formula & symmetry & theory & high-frequency dielectric constant ε∞ (r2SCAN) \\
\hline
low-temperature Ru2Ge3 & - & r2SCAN & 23.07 \\
hexagonal Ca1 In2 P2 & P6_3/mmc, No. 194 & r2SCAN & 10.13 \\
rhombohedral Ba1 Mg2 O8 P2 & R-3, No. 148 & r2SCAN & 2.74 \\
tetragonal Cu2 Mg1 Si1 Te4 & I-42m, No. 121 & r2SCAN & 9.26 \\
orthorhombic In1 S3 Sm1 & Pmc2_1, No. 26 & r2SCAN & 7.14 \\
monoclinic As3 Ga2 In1 & Cc, No. 9 & r2SCAN & 12.02 \\
tetragonal Al1 Te2 Tl1 & I4/mcm, No. 140 & r2SCAN & 9.74 \\
In3SbSe6 & P-1 & r2SCAN & 8.44 \\